DFT results

formula	theory	remark	result
Li (110) on top of ε-TaN-structured TaN (101̄1)	r2SCAN+rVV10	-	interlayer distance at the interface 1.35 Å
film of W₅Si₃ on diamond (001)	r²SCAN	-	areal energy density of the interface 4.25 J m⁻²
P42/nmc HfO2(100) on F-43m CdS(110)	r2SCAN+rVV10 with HSE06 band edges	-	valence-band offset (HfO₂ minus CdS) -1.42 eV; conduction-band offset (HfO₂ minus CdS) 2.77 eV
In0.8125Al0.1875As0.5P0.5/InP on InP(001)	HSE06 + SOC	-	conduction-band offset (InP minus In₀.₈₁₂₅Al₀.₁₈₇₅As₀.₅P₀.₅) -0.024 eV; valence-band offset (In₀.₈₁₂₅Al₀.₁₈₇₅As₀.₅P₀.₅ minus InP) 0.163 eV; calculated band gap of In₀.₈₁₂₅Al₀.₁₈₇₅As₀.₅P₀.₅ 1.245 eV; calculated band gap of InP 1.384 eV
film of hexagonal YGa₂ (0001) on ferroelectric orthorhombic ZrO₂ (100)	r2SCAN+rVV10	-	shortest interfacial contact distance 2.14 Å; interface dipole potential -0.31 eV
film of α-Ti₂Se (100) on rhombohedral BaTiF₆ (101̄0)	r2SCAN+rVV10	-	shortest interfacial contact distance 1.88 Å; interface dipole potential -0.69 eV
I-42d CuAlSe2(101) on P-3m1 Er2O2Se(0001)	r2SCAN+rVV10 with HSE06 band edges	4f levels left out	valence-band offset (CuAlSe₂ minus Er₂O₂Se) 0.16 eV; conduction-band offset (CuAlSe₂ minus Er₂O₂Se) -0.51 eV
C15 YRh₂ (110)/cubic FeSi (110) stack	r2SCAN+rVV10 with HSE06 band edges	this method failed a lab check: a barrier's change between two metals on one substrate	n-type barrier height 0.78 eV; p-type barrier height 0.68 eV
film of TiSi₂ (111) (Fddd) on trigonal MgBe₂N₂ (101̄1)	r2SCAN+rVV10	this method failed a lab check: work of separation	work of separation W_sep 0.75 J m⁻²
film of orthorhombic Sb₂Se₃ (101) on monoclinic ZnAs₂ (100)	r2SCAN+rVV10	-	work of separation W_sep 0.43 J m⁻²; shortest interfacial contact distance 2.49 Å; interface dipole potential 0.25 eV
tetragonal Ba₃SiO₅ (112)/cubic PbS (110) heterojunction	r2SCAN+rVV10 with HSE06 band edges	-	valence-band offset (Ba₃SiO₅ minus PbS) -1.39 eV
Pt(001) on TaN(10−10) (tungsten carbide structure)	r2SCAN+rVV10	-	interlayer distance at the interface 1.95 Å